Calculated properties

## the reaction N2H4* → NH2NH* + H* on Ir(211) precovered with 1.6 (MeCp) per nm², 1.82 nm² cell
r2SCAN+rVV10//rev-vdW-DF2 results
remark: the same calculation in rev-vdW-DF2 missed its lab check on clean surfaces' barriers; the clean surface's cell may differ in width
ETS(covered) − ETS(clean), both relative to the gas phase: 0.34 eV